DFT results

Crystal & Symmetry & System & Functional & Remark & Result \\
\hline
LaNiO3 & R-3c & - & r2SCAN-L & - & spin polarisation near the Fermi level -2.52 % \\
Ir5W4Mg & P4/mmm, No. 123 & Cr on the W site (site 1 of 2), 1 out of 16 & PBEsol & - & spin polarisation near the Fermi level -0.45 %; largest on-site spin moment 0.893 μ_B \\
(111) Pt3Tm surface & Pm-3m, No. 221 & 4.7 Å thin film & r2SCAN & - & spin polarisation near the Fermi level -59.49 %; largest on-site spin moment 1.677 μ_B \\
GaCr4AuS8 & F-43m, No. 216 & Cd on the Au site, 1 out of 4 & PBEsol & not the ground state; doubtful & spin polarisation near the Fermi level -17.04 % \\
Hf2VTe6 & C2/m & sheet, 2 layers & rVV10 & - & spin polarisation near the Fermi level 67.33 %; largest on-site spin moment 1.650 μ_B \\
(110) Ga5FeRu4 surface & P4/mmm, No. 123 & 4.2 Å thin film & HSEsol & doubtful & spin polarisation near the Fermi level -21.08 % \\
L12-ordered Pt3Cr & - & Co on the Cr site, 1 out of 8 & r2SCAN & - & spin polarisation near the Fermi level 40.34 %; largest on-site spin moment 3.175 μ_B \\
CuFr2F6 & Fm-3m, No. 225 & neutral O interstitial, simulation box of 36 atoms & r2SCAN & doubtful & spin polarisation near the Fermi level 99.69 %; total magnetic moment per cell 2 μ_B; largest on-site spin moment 2.202 μ_B \\
TbB12 (terbium dodecaboride) & Fm-3m, No. 225 & (001) surface plane, 7.4 Å thin film & HSE06 & doubtful: differences from other cells or methods may come from unequal k-meshes, smearings or other settings & spin polarisation near the Fermi level 29.66 % \\
Cd11Eu & I41/amd, No. 141 & neutral He interstitial, simulation box of 24 atoms & PBEsol & - & spin polarisation near the Fermi level 56.34 %; total magnetic moment per cell 14.06 μ_B; largest on-site spin moment 6.913 μ_B \\
ordered Hf0.2Zr0.8Co & P4/mmm, No. 123 & - & PBEsol & doubtful: the average over energy may be far from the value at the Fermi level itself, and can even change the other way & spin polarisation near the Fermi level -1.82 % \\
CaNiO3 & I4/mcm & (100) surface, 10.1 Å film & HSE06 & - & spin polarisation near the Fermi level 100 %; largest on-site spin moment 0.987 μ_B \\